First-principles data

vacancy-compensated Ba-doped ZrO<sub>2</sub> (monoclinic, P21/c) with 6.25% Ba on cation sites and 3.12% vacancies on O sites (ε<sub>xx</sub> = ε<sub>yy</sub> = 0% referred to the polar phase's (111) plane, this phase's own lowest-energy orientation, one SQS realization, Zr<sub>30</sub>Ba<sub>2</sub>O<sub>62</sub>) was studied in DFT (LDA) (remark: not checked against measurements; the monoclinic phase is strongly distorted), where its calculated energy gap (counting any defect levels) equals 3.74 eV.
Within DFT (PBEsol), the polar Pca2₁ phase of Hf<sub>0.5</sub>Zr<sub>0.5</sub>O<sub>2</sub> with 6.25 cat.% Gd and 6.25 cat.% Ta (stress-free, Hf<sub>14</sub>Zr<sub>14</sub>Gd<sub>2</sub>Ta<sub>2</sub>O<sub>64</sub> SQS supercell, one configuration) (remark: not checked against measurements; 4f levels left out) is found to have a calculated energy gap (counting any defect levels) of 3.68 eV.
Within DFT (r2SCAN), monoclinic (P21/c) HfO2 with Y on 3.12% of the cation sites and Nb on 3.12% of the cation sites (stress-free, one quasi-random Hf30YNbO64 cell) (remark: not checked against measurements) is found to have a calculated energy gap (counting any defect levels) of 3.40 eV.
Within HSE06 on r2SCAN+rVV10 geometries, a 180° domain wall of (010) orientation in ZrO<sub>2</sub> in its polar orthorhombic Pca2_1 structure (reversed tetragonal pattern, in-register polar layers, locally Pbca, under +2% biaxial strain across the polar axis) (remark: not checked against measurements) is found to have a calculated energy gap (of a single domain, on the supercell's k-mesh) of 5.53 eV, a calculated energy gap (with the walls, on the supercell's k-mesh) of 5.36 eV, an upward shift of the valence band top from its single-domain position of -0.01 eV and a CBM shift with respect to the single domain of -0.17 eV.
Ni-substituted polar orthorhombic HfO<sub>2</sub> with Ni on 3.12% of cation sites and 1.56% of the O sites vacant to compensate it (unstressed, one Hf<sub>31</sub>NiO<sub>63</sub> SQS, uniform polarization inversion, SA-type oxygen displacement across the cation planes, Pbcm structure on the path) was studied in HSE06 on r2SCAN+rVV10 geometries, where its calculated energy gap (at the transition state) equals 4.52 eV.
monoclinic (P21/c) Hf0.5Zr0.5O2 with La on 6.25% of the cation sites and compensating vacancies on 1.56% of the O sites (clamped to the polar phase's (001) plane at +3% biaxial strain, in its own lowest orientation, one quasi-random Hf15Zr15La2O63 cell) was studied in DFT (PBEsol) (remark: not checked against measurements), where its calculated energy gap (counting any defect levels) equals 3.51 eV.
Within r2SCAN+rVV10, the 180° domain wall on (21-30) in wurtzite GaP (an IDB* with a kink every 2½ cells, whose step moves those kinks, at +3% biaxial strain across the polar axis) (remark: not checked against measurements; small changes of the gap are unreliable) is found to have a calculated energy gap (of a single domain, on the supercell's k-mesh) of 1.17 eV, a calculated energy gap (with the walls, on the supercell's k-mesh) of 1.12 eV, an upward shift of the valence band top from its single-domain position of 0.04 eV and a CBM shift with respect to the single domain of -0.01 eV.
wurtzite GaN with Mg on 4.17% of the cation sites and O on 4.17% of the anion sites (stress-free, Ga<sub>46</sub>Mg<sub>2</sub>N<sub>46</sub>O<sub>2</sub> SQS supercell, one configuration) was studied in HSE06 on r2SCAN+rVV10 geometries (remark: this method missed its lab check), where its calculated energy gap (counting any defect levels) equals 3.18 eV.
perovskite SrTiO<sub>3</sub>:Ce (1 Ce_Ti per 8 f.u.) (stress-free, space group R3) was studied in r2SCAN+rVV10 (remark: not checked against measurements), where its calculated energy gap equals 2.73 eV.
the 180° wall between polar domains on the (11-20) plane of wurtzite AlN (armchair boundary between domains of opposite polarity) was studied in r2SCAN+rVV10 (remark: not checked against measurements; small changes of the gap are unreliable), where its calculated energy gap (of a single domain, on the supercell's k-mesh) equals 4.89 eV, its calculated energy gap (with the walls, on the supercell's k-mesh) equals 4.76 eV, its upward shift of the valence band top from its single-domain position equals 0.11 eV and its CBM shift with respect to the single domain equals -0.02 eV.
Within DFT (LDA), wurtzite-structure AlN with an overall cation-site B fraction of 16.7% and the dopants filling adjacent cation layers along c in turn (Al<sub>40</sub>B<sub>8</sub>N<sub>48</sub> periodic cell, no epitaxial constraint, relaxed lattice) (remark: the same calculation in HSE06 missed its lab check) is found to have a calculated energy gap (counting any defect levels) of 3.29 eV.
layered hexagonal (held flat) AlN with B on 8.33% of the cation sites (stress-free, one quasi-random Al44B4N48 cell) was studied in r2SCAN+rVV10 (remark: the same calculation in HSE06 missed its lab check), where its calculated energy gap (counting any defect levels) equals 3.68 eV.